Calculations on Cu substituting for Ag in Ca2Ag6Zn [P-3m1] (1 in 18) with r2SCAN yield a length of lattice vector a of 5.827 Å, a lattice parameter c of 6.147 Å, a mean dopant–neighbour distance over the 10 closest atoms of 2.865 Å and an atomic volume change ΔΩ/Ω$_0$ of -1.288 %.
With DD-r2SCANH, we obtain for $\mathrm{Zn_{Ga}}$ in barium gallate (BaGa$_2$O$_4$) [Ama2] (substituted fraction x = 1/12) a calculated maximum gap around the Fermi energy of 3.578 eV, a calculated ε(lowest unoccupied) − ε(highest occupied) of 2.432 eV, a net spin magnetic moment per cell of 1 μ_B and a maximum spin magnetic moment on a single atom of 0.618 μ_B.